With rev-vdW-DF2//r²SCAN+rVV10, we obtain for the reaction Ga* + 3 F* + 3 Si(CH3)3(OCH3)(g) → Ga vacancy + Ga(OCH3)3(g) + 3 SiF(CH3)3(g) at a top Ga atom (originally bonded to 5 F) on GaF₃(011̄2), fivefold site (periodic surface cell, 2.01 nm² in area) (remark: r2SCAN+rVV10 missed its lab check on which materials etch) a ΔE_rxn per atom removed (overall reaction) of 2.96 eV.
Calculations on the reaction Hf* + 4 F* + 2 C2H6(g) → Hf vacancy + HfF2(C2H5)2(g) + 2 HF(g) at a top Hf atom (originally bonded to 6 F) on a-HfF₄ (periodic surface cell, 1.39 nm² in area) with RPBE//r²SCAN+rVV10 (remark: r2SCAN+rVV10 missed its lab check on which materials etch; one site of one small amorphous model) yield a ΔE_rxn per atom removed (overall reaction) of 5.54 eV.
Calculations on the etch reaction LiF(s) + H2(g) → LiH(g) + HF(g) of bulk crystalline LiF (space group Fm-3m) with RPBE//r²SCAN+rVV10 (remark: only r2SCAN+rVV10 has a lab check's verdict) yield a ΔE_rxn per atom removed (overall reaction) of 4.41 eV.
With r²SCAN+rVV10, we obtain for the reaction In* + 3 F* + SiI4(g) → In vacancy + InF2I(g) + SiFI3(g) at a top In atom (originally bonded to 3 O and 3 F) on fluorinated bixbyite In₂O₃(111) with 3.4 F/nm² (periodic surface cell, 1.78 nm² in area) (remark: this method missed its lab check on which materials etch) a ΔE_rxn per atom removed (overall reaction) of 5.02 eV.
With rev-vdW-DF2//r²SCAN+rVV10, we obtain for the etch reaction NiCl2(s) + PMe3(g) → NiCl2(PMe3)(g) of bulk NiCl2 (space group R-3m) (remark: only r2SCAN+rVV10 has a lab check's verdict; a structure isn't fully relaxed; another spin state is close in energy) a ΔE_rxn per atom removed (overall reaction) of 0.09 eV.
With r²SCAN+rVV10, we obtain for the reaction Hf* + 4 F* + 4 SiCl4(g) → Hf vacancy + HfCl4(g) + 4 SiFCl3(g) at a top Hf atom (originally bonded to 6 F) on amorphous HfOF2 (1.39 nm² cell) (remark: this method missed its lab check on which materials etch; one site of one small amorphous model) a ΔE_rxn per atom removed (overall reaction) of 1.54 eV.
Calculations on the etch reaction ZnF2(s) + HI(g) → ZnFI(g) + HF(g) of bulk crystalline ZnF₂ (space group P42/mnm) with rev-vdW-DF2//r²SCAN+rVV10 (remark: only r2SCAN+rVV10 has a lab check's verdict) yield a ΔE_rxn per atom removed (overall reaction) of 1.30 eV.
Calculations on the reaction Zr* + 4 F* + 4 Si(CH3)3(OCH3)(g) → Zr vacancy + Zr(OCH3)4(g) + 4 SiF(CH3)3(g) at a top Zr atom (originally bonded to already come out onto the surface, 6.4 Å from its site, and has 6 F) on surface-fluorinated monoclinic ZrO₂(1̄11) (F coverage: 18.0 atoms/nm²) (after surface restructuring, in a cell of 1.33 nm²) with HSE06-D3(BJ)//r²SCAN+rVV10 (remark: r2SCAN+rVV10 missed its lab check on which materials etch; the surface has many rebuilt forms, and lower ones may exist; the surface is metastable, as it has a lower form) yield a ΔE_rxn per atom removed (overall reaction) of 2.16 eV.
With RPBE//r²SCAN+rVV10, we obtain for the reaction Sr* + 2 F* + 2 SiH4(g) → Sr vacancy + SrH2(g) + 2 SiH3F(g) at a top Sr atom (originally bonded to 7 F) on SrF2(111) (1.29 nm² cell) (remark: r2SCAN+rVV10 missed its lab check on which materials etch) a ΔE_rxn per atom removed (overall reaction) of 7.53 eV.
Calculations on the reaction Al* + 3 HCl(g) + 2 NH3(g) → Al vacancy holding 3 H + AlCl3(NH3)2(g) at a top Al atom (originally bonded to 3 O) on bare amorphous Al2O3 (1.11 nm² cell) with ωB97M-V//r²SCAN+rVV10 (remark: not checked against measurements; one patch of a glass that a learned potential made) yield a ΔE_rxn per atom removed (overall reaction) of -4.59 eV.
Calculations on the etch reaction LaF3(s) + 2 CH3OH(g) → LaF(OCH3)2(g) + 2 HF(g) of bulk crystalline LaF₃ (space group P-3c1) with r²SCAN+rVV10 yield a ΔE_rxn per atom removed (overall reaction) of 5.87 eV.
With r²SCAN+rVV10, we obtain for the reaction Sc* + 3 F* + HBr(g) → Sc vacancy + ScF2Br(g) + HF(g) at a top Sc atom (originally bonded to 5 F) on ScF₃(100), fivefold site (periodic surface cell, 1.62 nm² in area) (remark: this method missed its lab check on which materials etch; the vacancy's form may be peculiar to r2SCAN+rVV10) a ΔE_rxn per atom removed (overall reaction) of 5.47 eV.
Calculations on the reaction In* + 3 F* + C2H6(g) → In vacancy + InF2(C2H5)(g) + HF(g) at a top In atom (originally bonded to 6 F) on InF₃(011̄2) surface (periodic surface cell, 1.17 nm² in area) with rev-vdW-DF2//r²SCAN+rVV10 (remark: r2SCAN+rVV10 missed its lab check on which materials etch) yield a ΔE_rxn per atom removed (overall reaction) of 4.64 eV.
Calculations on the etch reaction AlF3(s) + 2 NH3(g) → AlF(NH2)2(g) + 2 HF(g) of bulk crystalline AlF₃ (space group R-3c) with r²SCAN+rVV10 yield a ΔE_rxn per atom removed (overall reaction) of 5.32 eV.
Calculations on the reaction Zr* + 4 F* + 3 Al(CH3)3(g) → ZrF(CH3)3(g) + 3 AlF(CH3)2(g) at the added Zr atom (originally bonded to 6 F) on β-ZrF₄(100) slab with one ZrF₄ unit added (periodic surface cell, 1.54 nm² in area) with rev-vdW-DF2//r²SCAN+rVV10 (remark: r2SCAN+rVV10 missed its lab check on which materials etch) yield a ΔE_rxn per atom removed (overall reaction) of 2.32 eV.
Calculations on the etch reaction MnO(s) + 2 Hacac(g) → Mn(acac)2(g) + H2O(g) of bulk crystalline MnO (space group R-3m) with r²SCAN+rVV10 yield a ΔE_rxn per atom removed (overall reaction) of 0.42 eV.
With RPBE//r²SCAN+rVV10, we obtain for the reaction Ga* + 3 F* + 2 CH3SH(g) → Ga vacancy + GaF(SCH3)2(g) + 2 HF(g) at a top Ga atom (originally bonded to 3 F and 2 O) on fluorine-passivated β-Ga₂O₃(010) with 11.6 fluorine atoms per nm² (periodic surface cell, 1.37 nm² in area) (remark: r2SCAN+rVV10 missed its lab check on which materials etch; the surface is metastable, as it has a lower form) a ΔE_rxn per atom removed (overall reaction) of 1.86 eV.
Calculations on the etch reaction YF3(s) + 3 Hacac(g) → Y(acac)3(g) + 3 HF(g) of bulk crystalline YF₃ (space group Pnma) with r²SCAN+rVV10 yield a ΔE_rxn per atom removed (overall reaction) of 3.43 eV.
With HSE06-D3(BJ)//r²SCAN+rVV10, we obtain for the reaction Sn* + 4 F* + SiCl4(g) → Sn vacancy + SnF3Cl(g) + SiFCl3(g) at a top Sn atom (originally bonded to 5 O and 1 F) on fluorinated rutile SnO₂(110) (9.3 F/nm²) (periodic surface cell, 1.29 nm² in area) (remark: r2SCAN+rVV10 missed its lab check on which materials etch; sensitive to the slab's thickness) a ΔE_rxn per atom removed (overall reaction) of 4.80 eV.
Calculations on the reaction Ir* + 3 Hacac(g) → Ir(acac)3(g) + 1.5 H2(g) at the added Ir atom (originally bonded to 3 Ir) on Ir(111) with an adatom (1.59 nm² cell) with rev-vdW-DF2//r²SCAN+rVV10 (remark: not checked against measurements; its electronic state is in doubt) yield a ΔE_rxn per atom removed (overall reaction) of -0.61 eV.
Calculations on the reaction Hf* + 4 Cl* + 3 H(Me2amd)(g) → Hf vacancy + HfCl(Me2amd)3(g) + 3 HCl(g) (Me2amd = N,N'-dimethylacetamidinate) at a top Hf atom (originally bonded to 4 O and 3 Cl) on chlorinated m-HfO₂(1̄11) with 9.2 Cl/nm² (periodic surface cell, 1.31 nm² in area) with HSE06-D3(BJ)//r²SCAN+rVV10 (remark: r2SCAN+rVV10 missed its lab check on which materials etch; includes the strain of a crowded layer; may include a rearrangement of the surface) yield a ΔE_rxn per atom removed (overall reaction) of 2.42 eV.
With ωB97M-V//r²SCAN+rVV10, we obtain for the etch reaction CoCl2(s) + 2 H(Me2amd)(g) → Co(Me2amd)2(g) + 2 HCl(g) (Me2amd = N,N'-dimethylacetamidinate) of bulk crystalline CoCl₂ (space group R-3m) (remark: only r2SCAN+rVV10 has a lab check's verdict; another spin state is close in energy) a ΔE_rxn per atom removed (overall reaction) of 3.34 eV.
With HSE06-D3(BJ)//r²SCAN+rVV10, we obtain for the reaction Zr* + 4 F* + NH3(g) → ZrF4(NH3)(g) at the added Zr atom (originally bonded to 6 F) on β-ZrF₄(100) slab with one ZrF₄ unit added (periodic surface cell, 1.54 nm² in area) (remark: not checked against measurements) a ΔE_rxn per atom removed (overall reaction) of 0.63 eV.
With HSE06-D3(BJ)//r²SCAN+rVV10, we obtain for the reaction La* + 3 Cl* + 2 CH4(g) → La vacancy + LaCl(CH3)2(g) + 2 HCl(g) at a top La atom (originally bonded to 8 Cl) on LaCl₃(101̄0) surface (periodic surface cell, 1.96 nm² in area) (remark: r2SCAN+rVV10 missed its lab check on which materials etch) a ΔE_rxn per atom removed (overall reaction) of 10.56 eV.